formula; system; theory; remark; participation of the named motion in the band [%]
H-passivated Si(100)-2×1 surface made up of H–Si–Si–H dimers; "band of the rock of CH3 bonded to C (mixed with the C-C stretch of CH2 bonded to C and Si; wag of CH2 bonded to C and Si; the highest in wavenumber of 3 such; one mode per cell) at the reacting site after the step Si-H* + Si(nPr)Cl3 → Si-Si(nPr)Cl2* + HCl, simulation cell of 1.2 nm²"; r2SCAN+rVV10; the product may have lower forms; 38
adsorbate-free β-Si₃N₄(0001) surface; "band of the skeletal bend at N bonded to two C and Hf (mixed with the skeletal bend at Hf bonded to four N and Si; one mode per cell) at the reacting site after the step Hf(NEtMe)4 → Hf(NEtMe)3* + NEtMe*, simulation cell of 1.5 nm²"; r2SCAN+rVV10; the product may have lower forms; 40